Calculated properties

binary-encounter-Bethe (BEB) theory on Hartree-Fock orbitals with an ωB97M-V threshold predicts that gaseous AlMe(SH) (name: methyl(sulfanyl)aluminium) (remark: not checked against measurements) has a maximum total ionisation cross section by electron impact of 10.6 Å² and a peak position of the electron-impact ionization cross section of 59 eV. binary-encounter-Bethe (BEB) theory on Hartree-Fock orbitals with an ωB97M-V threshold gives gaseous Zr(NMe2)(OH) (name: (dimethylamido)(hydroxo)zirconium) (remark: not checked against measurements; Hartree-Fock's electronic state may differ from DFT's; a ground state's spin is unsure; spin-contaminated) a maximum total ionisation cross section by electron impact of 14.8 Å² and a peak position of the electron-impact ionization cross section of 72 eV. binary-encounter-Bethe (BEB) theory on Hartree-Fock orbitals with an ωB97M-V threshold gives gaseous PMe2(NHtBu) (name: (tert-butylamino)dimethylphosphine) (remark: not checked against measurements) a maximum total ionisation cross section by electron impact of 22.1 Å² and a peak position of the electron-impact ionization cross section of 73 eV. binary-encounter-Bethe (BEB) theory on Hartree-Fock orbitals with an ωB97M-V threshold gives gaseous InCl2(OEt) (name: dichloro(ethoxo)indium) (remark: not checked against measurements) a maximum total ionisation cross section by electron impact of 16.3 Å² and a peak position of the electron-impact ionization cross section of 79 eV. binary-encounter-Bethe (BEB) theory on Hartree-Fock orbitals with an ωB97M-V threshold predicts that gaseous Hf(OEt)4 (name: tetraethoxohafnium) (remark: not checked against measurements; Hartree-Fock's electronic state may differ from DFT's) has a maximum total ionisation cross section by electron impact of 31.1 Å² and a peak position of the electron-impact ionization cross section of 82 eV. binary-encounter-Bethe (BEB) theory on Hartree-Fock orbitals with an ωB97M-V threshold gives gaseous Ga(allyl) (name: (allyl)gallium) (remark: not checked against measurements) a maximum total ionisation cross section by electron impact of 11.1 Å² and a peak position of the electron-impact ionization cross section of 68 eV. binary-encounter-Bethe (BEB) theory on Hartree-Fock orbitals with an ωB97M-V threshold predicts that gaseous Ga(NHMe) (name: (methylamido)gallium) (remark: not checked against measurements) has a maximum total ionisation cross section by electron impact of 8.65 Å² and a peak position of the electron-impact ionization cross section of 71 eV. binary-encounter-Bethe (BEB) theory on Hartree-Fock orbitals with an ωB97M-V threshold gives gaseous FeCl(CO)4 (name: tetracarbonylchloroiron) (remark: not checked against measurements; Hartree-Fock's electronic state may differ from DFT's) a maximum total ionisation cross section by electron impact of 15.2 Å² and a peak position of the electron-impact ionization cross section of 97 eV. binary-encounter-Bethe (BEB) theory on Hartree-Fock orbitals with an ωB97M-V threshold gives gaseous AuCl(PF3) (name: chloro(trifluorophosphine)gold) (remark: not checked against measurements; Hartree-Fock's electronic state may differ from DFT's) a maximum total ionisation cross section by electron impact of 13.1 Å² and a peak position of the electron-impact ionization cross section of 90 eV. binary-encounter-Bethe (BEB) theory on Hartree-Fock orbitals with an ωB97M-V threshold predicts that gaseous InMe3(CO) (name: carbonyltrimethylindium) (remark: not checked against measurements) has a maximum total ionisation cross section by electron impact of 16.1 Å² and a peak position of the electron-impact ionization cross section of 76 eV. binary-encounter-Bethe (BEB) theory on Hartree-Fock orbitals with an ωB97M-V threshold predicts that gaseous Mo(CO)4(NMe3) (name: tetracarbonyl(trimethylamine)molybdenum) (remark: not checked against measurements; Hartree-Fock's electronic state may differ from DFT's) has a maximum total ionisation cross section by electron impact of 26.2 Å² and a peak position of the electron-impact ionization cross section of 84 eV. binary-encounter-Bethe (BEB) theory on Hartree-Fock orbitals with an ωB97M-V threshold predicts that gaseous RuMeF3 (name: trifluoro(methyl)ruthenium) (remark: not checked against measurements; Hartree-Fock's electronic state may differ from DFT's; a ground state's spin is unsure) has a maximum total ionisation cross section by electron impact of 9.37 Å² and a peak position of the electron-impact ionization cross section of 108 eV. binary-encounter-Bethe (BEB) theory on Hartree-Fock orbitals with an ωB97M-V threshold gives gaseous PtOF (name: fluorooxoplatinum) (remark: not checked against measurements; its ionization threshold is unsure; Hartree-Fock's electronic state may differ from DFT's; a ground state's spin is unsure) a maximum total ionisation cross section by electron impact of 7.24 Å² and a peak position of the electron-impact ionization cross section of 98 eV. binary-encounter-Bethe (BEB) theory on Hartree-Fock orbitals with an ωB97M-V threshold gives gaseous SiH(NMe2) (name: (dimethylamido)hydridosilicon) (remark: not checked against measurements) a maximum total ionisation cross section by electron impact of 11.6 Å² and a peak position of the electron-impact ionization cross section of 68 eV. binary-encounter-Bethe (BEB) theory on Hartree-Fock orbitals with an ωB97M-V threshold predicts that gaseous Al(hfac) (name: (hexafluoroacetylacetonato)aluminium) (remark: not checked against measurements) has a maximum total ionisation cross section by electron impact of 17.2 Å² and a peak position of the electron-impact ionization cross section of 102 eV. binary-encounter-Bethe (BEB) theory on Hartree-Fock orbitals with an ωB97M-V threshold gives gaseous Mo(iPr)F5 (name: pentafluoro(isopropyl)molybdenum) (remark: not checked against measurements; Hartree-Fock's electronic state may differ from DFT's) a maximum total ionisation cross section by electron impact of 14.9 Å² and a peak position of the electron-impact ionization cross section of 104 eV. binary-encounter-Bethe (BEB) theory on Hartree-Fock orbitals with an ωB97M-V threshold predicts that gaseous B(NMe3) (name: (trimethylamine)boron) (remark: not checked against measurements) has a maximum total ionisation cross section by electron impact of 13.4 Å² and a peak position of the electron-impact ionization cross section of 68 eV. binary-encounter-Bethe (BEB) theory on Hartree-Fock orbitals with an ωB97M-V threshold gives gaseous MoF3Cl (name: chlorotrifluoromolybdenum) (remark: not checked against measurements; Hartree-Fock's electronic state may differ from DFT's) a maximum total ionisation cross section by electron impact of 9.33 Å² and a peak position of the electron-impact ionization cross section of 100 eV. binary-encounter-Bethe (BEB) theory on Hartree-Fock orbitals with an ωB97M-V threshold predicts that gaseous AlH(PH3) (name: hydrido(phosphine)aluminium) (remark: not checked against measurements) has a maximum total ionisation cross section by electron impact of 9.77 Å² and a peak position of the electron-impact ionization cross section of 50 eV. binary-encounter-Bethe (BEB) theory on Hartree-Fock orbitals with an ωB97M-V threshold predicts that gaseous OsOCl3 (name: trichlorooxoosmium) (remark: not checked against measurements; Hartree-Fock's electronic state may differ from DFT's) has a maximum total ionisation cross section by electron impact of 13.9 Å² and a peak position of the electron-impact ionization cross section of 80 eV. binary-encounter-Bethe (BEB) theory on Hartree-Fock orbitals with an ωB97M-V threshold predicts that gaseous Pt(MeCp) (name: (methylcyclopentadienyl)platinum) (remark: not checked against measurements; Hartree-Fock's electronic state may differ from DFT's) has a maximum total ionisation cross section by electron impact of 21.0 Å² and a peak position of the electron-impact ionization cross section of 72 eV. binary-encounter-Bethe (BEB) theory on Hartree-Fock orbitals with an ωB97M-V threshold gives gaseous OsI3 (name: osmium triiodide) (remark: not checked against measurements; Hartree-Fock's electronic state may differ from DFT's) a maximum total ionisation cross section by electron impact of 19.6 Å² and a peak position of the electron-impact ionization cross section of 58 eV. binary-encounter-Bethe (BEB) theory on Hartree-Fock orbitals with an ωB97M-V threshold predicts that gaseous BF3(PMe3) (name: trifluoro(trimethylphosphine)boron) (remark: not checked against measurements) has a maximum total ionisation cross section by electron impact of 14.9 Å² and a peak position of the electron-impact ionization cross section of 92 eV. binary-encounter-Bethe (BEB) theory on Hartree-Fock orbitals with an ωB97M-V threshold gives gaseous Sn(iPr) (name: isopropyltin) (remark: not checked against measurements) a maximum total ionisation cross section by electron impact of 13.2 Å² and a peak position of the electron-impact ionization cross section of 60 eV.